First-principles data

Crystal, System, Theory, Remark, Result
clean (110) surface of In0.5Ga0.5As, "O atom (bonded to 2 H, and to Ga of the surface) of intact adsorbed H2O, coverage 0.69 per nm²", r2SCAN+rVV10, the alloy is an ordered stand-in, shortest O–H bond length 0.97 Å; max. O-H bond distance 0.98 Å; O(adsorbate)-Ga(surface) bond distance 2.14 Å; height relative to the topmost heavy atom of the surface before adsorption 0.9 Å
p(2×2) asymmetric-dimer phase of clean Si0.5Ge0.5(100), "O atom (bonded to 2 H, and to Si of the surface) of intact adsorbed H2O, coverage 0.82 per nm²", r2SCAN+rVV10, one random arrangement of the alloy, shortest O–H bond length 0.97 Å; max. O-H bond distance 0.98 Å; O(adsorbate)-Si(surface) bond distance 1.97 Å; height relative to the topmost heavy atom of the surface before adsorption 1.1 Å